Simulation summary

Q: What does PBEsol+D3(BJ) give for Mg_Al (site 1 of 4) in GaAl₂N₃ (gallium aluminum nitride) (P3m1) (25% Mg doping) (remark: doubtful: the moment doesn't fit the electron count, so bands are partly filled on this k-mesh)?
A: The net spin moment of the cell is 0.881 μB and the largest spin moment on one atom is 0.294 μB.

Task: estimate the PBE result for a (010) slab of intermetallic WTa (Cmmm) (slab thickness = 13.7 Å) (remark: doubtful: it includes the strain energy of another functional's geometry).
Answer: surface energy 2.70 J/m2

Task: estimate the PBEsol result for a (001) slab of Ag (slab thickness = 10.1 Å).
Answer: work function 4.33 eV
Measurements on it find a work function of 4.64 eV (fcc, single crystal, (001) face).

Q: What does PET-OMAD-S (machine-learned potential) give for Hf₅C₂N₃ (R3̄m)?
A: The bulk modulus is 249 GPa.

Q: What does LDA give for the (110) surface of Ni2MnFe (P4/mmm) (3.7 Å film)?
A: The magnetic moment is 2.04 μB/atom.

Q: What does PW91 give for Ag_Cu (site 1 of 2) in ε-Cu₃Sn (Pmmn) (16.7% Ag doping)?
A: The density of states within about 0.4 eV of the Fermi level is 0.253 states/eV per atom.

Task: estimate the MACE-MPA-0 (machine-learned potential) result for BaSr₂O₃ (barium strontium oxide) (P3̄m1).
Answer: formation energy -2.75 eV/atom

Q: What does MACE-MPA-0+D3(BJ) (machine-learned potential) give for a (112̄0) slab of ScGaAlN₃ (scandium gallium aluminum nitride) (P3m1) (slab thickness = 4.8 Å)?
A: The surface energy is 1.89 J/m2.

Q: What does PBEsol give for TiIrO₄ (titanium iridium oxide) (Cmmm)?
A: The density of states within about 0.4 eV of the Fermi level is 0.381 states/eV per atom.

Q: What does PBEsol give for Bi_Te (site 2 of 2) in ordered GeTe₀.₅Se₀.₅ (R3m) (substitution level 1/8)?
A: The substitution energy is 0.91 eV.

Q: What does LDA give for a (11-20) film of WN (about 7 Å thick, with Cr for the outermost W)?
A: The magnetic moment is 0.47 μB/atom.

Task: estimate the r²SCAN result for intermetallic CoRu₂Al₃ (P3̄m1).
Answer: volume 12.7 Å³/atom

Q: What does PBEsol give for a (100) slab of intermetallic MnFe₆ (C2/m) (slab thickness = 8.7 Å)?
A: The density of states within about 0.2 eV of the Fermi level is 1.138 states/eV per atom, the spin polarisation near the Fermi level is 14.19 % and the largest spin moment on one atom is 2.708 μB.

Q: What does LAK give for Hg₂ZnSeTe₂ (I4̄m2) (remark: doubtful: it includes the strain energy of another functional's geometry)?
A: The formation energy is -0.22 eV/atom.

Task: estimate the MACE-MPA-0 (machine-learned potential) result for Co2AlSi2 (P-3m1).
Answer: formation energy -0.54 eV/atom

Task: estimate the PET-OMat-S (machine-learned potential) result for a (112̄0) slab of Be₂YNbSi₂ (beryllium yttrium niobium silicide) (P3̄m1) (slab thickness = 3.7 Å).
Answer: surface energy 1.88 J/m2

Task: estimate the PBEsol result for a thin (001)-oriented layer of intermetallic CuZr₂ (t ≈ 11 Å, outermost Zr atoms replaced with Al).
Answer: work function 4.13 eV

Q: What does PBE0@PBE give for a (110) slab of ordered RbCl₀.₅Br₀.₅ (P4/mmm) (slab thickness = 11.6 Å)?
A: The ionization potential is 6.71 eV.

Task: estimate the optB88-vdW result for intermetallic HfRe₂ (P6₃/mmc) (remark: doubtful: it includes the strain energy of another functional's geometry).
Answer: formation energy -0.40 eV/atom

Q: What does PBEsol give for Sb_Si in GeSiN₂O (Cm) (substitution level 1/6)?
A: The lattice constant a is 5.661 Å, the lattice constant b is 9.352 Å, the lattice constant c is 5.040 Å, the mean distance from the doped site to its 4 nearest neighbours is 2.042 Å and the change in volume per atom is 3.964 %.

Q: What does MACE-MPA-0 (machine-learned potential) give for Sc₂InAlN₄ (scandium indium aluminum nitride) (Pmmm)?
A: The shear modulus (Hill average) is 127.3 GPa, the Young's modulus (Hill average) is 315.8 GPa and the highest zone-centre vibration of the computed cell is 577.2 cm⁻¹.

Task: estimate the MACE-MPA-0 (machine-learned potential) result for a (100) slab of W₂MoSi₆ (tungsten molybdenum silicide) (C2/m) (slab thickness = 5.9 Å).
Answer: surface energy 2.28 J/m2

Q: What does PET-MAD-S 1.6 (machine-learned potential) give for Hf₂Nb₃WN₆ (hafnium niobium tungsten nitride) (P3m1)?
A: The formation energy is -1.31 eV/atom.

Task: estimate the RPBE+D3 result for a (101̄0) slab of WZ InP (slab thickness = 10.7 Å) (remark: doubtful: it includes the strain energy of another functional's geometry).
Answer: surface energy 0.65 J/m2
Experiment gives InP (F-43m) a surface energy of 0.86 J/m² ((110) face, fracture surface energy).